DFT results

Within DFT-HSE06, Si3GeO8 in Pmmm is found to have an energy of formation of -2.46 eV/atom.
Within DFT (LDA), Sn2Cd4SeTe5 in P3m1, #156 (remark: doubtful: it includes the strain energy of another functional's geometry) is found to have an energy of formation of -0.27 eV/atom.
Within DFT-PBEsol, Li3NaH4Se4 in C2, #5 is found to have an energy of formation of -0.62 eV/atom.
In experiments on FeVO4 (P-1), the formation enthalpy is -277.72 kcal/mol (298 K). Within rev-vdW-DF2, iron vanadate in F222, #22 (remark: doubtful: it includes the strain energy of another functional's geometry) is found to have an energy of formation of -1.93 eV/atom.
Ga2In2Se3Te in Cm, #8 was studied in optB86b-vdW (remark: doubtful: it includes the strain energy of another functional's geometry), where its energy of formation equals -0.44 eV/atom.
Within rev-vdW-DF2, Al2Cs2SeS3 in Pm, #6 is found to have an energy of formation of -1.41 eV/atom.
Within WC, In2AuAgS4 in I-4, #82 is found to have an energy of formation of -0.36 eV/atom.
AlCuW in Imma, #74 was studied in DFT-HSE06 (remark: doubtful: it includes the strain energy of another functional's geometry), where its energy of formation equals -0.06 eV/atom.
Within DFT-HSE06, Cu4YIn in F-43m, #216 is found to have an energy of formation of -0.34 eV/atom.
PtTiBa2O6 in Fm-3m, #225 was studied in DFT (LDA), where its energy of formation equals -2.71 eV/atom.
Within DFT (LDA), Ba2Ag5BiSe5S in Cm (remark: doubtful: it includes the strain energy of another functional's geometry) is found to have an energy of formation of -0.68 eV/atom.
Within BLYP, PbGeO4 in P-421m, #113 is found to have an energy of formation of -1.13 eV/atom.
Within SCAN+rVV10, CdHfN2 in P3m1 is found to have an energy of formation of -1.04 eV/atom.
Within DFT-PBEsol, CrCdF6 in R-3, #148 is found to have an energy of formation of -2.35 eV/atom.
Ca2PdSe in R-3m was studied in MS2 (remark: doubtful: it includes the strain energy of another functional's geometry), where its energy of formation equals -1.14 eV/atom.
Mg4S2SeTe in I-42m, #121 was studied in SevenNet-l3i5 (machine-learned potential), where its energy of formation equals -1.22 eV/atom.
Bi2GaInS2 in Cm, #8 was studied in BEEF-vdW, where its energy of formation equals -0.37 eV/atom.
HfLi2Br6 in R-3, #148 was studied in SCAN (remark: doubtful: it includes the strain energy of another functional's geometry), where its energy of formation equals -1.80 eV/atom.
Mo3As in Pm-3n, #223 was studied in PET-OMat-S (machine-learned potential), where its energy of formation equals -0.04 eV/atom.
Within DFT-r2SCAN, RbAgC2 in P4/mmm is found to have an energy of formation of 0.26 eV/atom.
Mo2GeSi3 in Amm2, #38 was studied in DFT-PBEsol, where its energy of formation equals -0.50 eV/atom.
Within r2SCAN+SOC, Ga2InBP3Sb in Amm2, #38 is found to have an energy of formation of -0.23 eV/atom.
RhV in Cmcm, #63 was studied in MACE-MPA-0 (machine-learned potential), where its energy of formation equals -0.37 eV/atom.
Within DFT-HSE06, AlTaO4 in Cmmm is found to have an energy of formation of -2.99 eV/atom.
Within DFT-r2SCAN, Al2NiCo5 in I4/mmm, #139 is found to have an energy of formation of -0.22 eV/atom.
AlTi2TaB in P4/mmm, #123 was studied in DFT-r2SCAN, where its energy of formation equals -0.35 eV/atom.
NbMoAl in Imma was studied in MS-PBEl (remark: doubtful: it includes the strain energy of another functional's geometry), where its energy of formation equals -0.16 eV/atom.
Within OFR2, YLa2Sc in P4/mmm, #123 is found to have an energy of formation of 0.08 eV/atom.
Within rMS-RPBEl, IrYPO in P4/nmm, #129 (remark: doubtful: it includes the strain energy of another functional's geometry) is found to have an energy of formation of -1.91 eV/atom.
ZnAg2SiTe4 in I-4, #82 was studied in PET-OMat-S (machine-learned potential), where its energy of formation equals -0.20 eV/atom.
Within DFT-HSE06, GaPdYLa in Amm2, #38 is found to have an energy of formation of -0.81 eV/atom.
Within r2SCAN+D3(BJ), Al3GaS4F4 in P3m1 is found to have an energy of formation of -2.10 eV/atom.